formula  space group  theory  λ at the reflectance dip [nm]  minimum reflectance of the dip [%]
MgAlB<sub>4</sub>  Pbam, orthorhombic  r2SCAN  410  23